First-principles data

Q: What does HSE06 with spin-orbit coupling where it matters, over all directions give for rhombohedral As2Te3?
A: The electron effective mass is 0.10 m₀.
In experiments on As2Te3 (C2/m), the electron mass is 0.36 m_e (300 K).

Task: estimate the HSE result for normal spinel Mg2SnO4 (Fd-3m).
Answer: calculated VBM–CBM gap 3.8 eV

Task: estimate the r2SCAN+rVV10 result for ScNaSe (P4/nmm, tetragonal).
Answer: signed spin polarisation of the current (majority +, minority −) 0.00 %, rms electron velocity at the Fermi level 4.37 10⁵ m/s, smallest principal plasma frequency 1.26 eV, ρλ 65.7 10⁻¹⁶ Ω m², minimum ρλ over the transport axes 55.0 10⁻¹⁶ Ω m² and resistivity–mean free path product along the least favorable axis 107.8 10⁻¹⁶ Ω m²

Task: estimate the r²SCAN result for Al4CuLi (P4/mmm, tetragonal).
Answer: ρph(300 K) along the most conductive axis 8.63 uOhm cm, ratio of the largest to the smallest principal resistivity 1.72, phonon-limited resistivity at 77 K from the Ziman formula (r2SCAN) 1.00 uOhm cm, r2SCAN phonon-limited TCR at 300 K 0.398 % per K, r2SCAN Drude scattering time τ at 300 K 14.9 fs and Drude plasma frequency calculated with r2SCAN 5.73 eV

Task: estimate the HSE result for Cs2Nd2SeO6TeI4 (Pm, monoclinic) (remark: 4f levels left out).
Answer: calculated VBM–CBM gap 4.1 eV

Q: What does r²SCAN give for the (211) face of Ga2AuLi (Fm-3m, cubic)?
A: The workfunction is 4.2 eV.

Q: What does r²SCAN give for AlGe (P-1, triclinic)?
A: The TD-DFT optical penetration depth δp at λ = 30.4 nm is 106.3 nm, the TD-DFT optical penetration depth δp at λ = 58.4 nm is 119.1 nm, the TDDFT reflectance at 30.4 nm is 0.09 % and the TDDFT reflectance at 58.4 nm is 2.4 %.

Task: estimate the r²SCAN result for Ti3Ca2O8 (C2/m, monoclinic).
Answer: D_calc 3.66 g/cm³, energy relative to competing phases 8 meV atom⁻¹ and cohesive energy Ec 6.56 eV/atom

Task: estimate the a fit to the RPA's screening (on r2SCAN's bands) result for CdCN2 (P6_3/mmc, hexagonal).
Answer: range-separation parameter μ 1.36 Å⁻¹

Q: What does r²SCAN give for Mo4TaTiSc4C10 (P-3m1, trigonal)?
A: The bulk elastic modulus is 257 GPa.

Task: estimate the r2SCAN+U result for MgMnC2O6 (R-3, rhombohedral).
Answer: average volume per atom 10 A^3/atom

Task: estimate the r²SCAN result for HfGeBr4Cl2 (P1, triclinic).
Answer: D_calc 4.10 g/cm³, energy relative to competing phases 9 meV atom⁻¹ and cohesive energy Ec 3.65 eV/atom

Task: estimate the r²SCAN result for pyrite-type PtP2 (Pa-3) (no spin).
Answer: D_calc 9.10 g/cm³ and cohesive energy Ec 4.94 eV/atom
Experimentally, PtP2 (Pa-3) has a density of 9.01 g/cm³.

Task: estimate the r²SCAN result for the (20-21) face of CrN (P-6m2, hexagonal).
Answer: specific surface energy 1.6 J m-2

Q: What does r²SCAN give for Ru3NbSc2 (Cmmm, orthorhombic)?
A: The D_calc is 8.35 g/cm³, the energy relative to competing phases is 7 meV atom⁻¹, the cohesive energy Ec is 6.19 eV/atom and the total DOS at the Fermi energy is 0.28 per eV per atom.

Task: estimate the r²SCAN result for GaScSrBaO5 (Cc, monoclinic).
Answer: magnetization M 0.0 Bohr magnetons per atom